Q: What does r2SCAN+rVV10 give for YInHfTe$_{5}$ (yttrium indium hafnium telluride) (I4mm, no. 107)?
A: The formation energy per atom is -0.69 eV per atom.

Task: estimate the r2SCAN+rVV10 result for the (100) surface plane of MgHg$_{4}$Zn$_{3}$S$_{8}$ (magnesium mercury zinc sulfide) (P-4, no. 81).
Answer: surface energy σ 0.58 J/m²

Task: estimate the DFT-r2SCAN result for Ga$_{2}$BeSiN$_{4}$ (Pc, no. 7).
Answer: calculated band gap 3.04 eV

Task: estimate the SCAN result for Cs9(CN)2I7 (C2/m).
Answer: formation energy per atom -1.32 eV per atom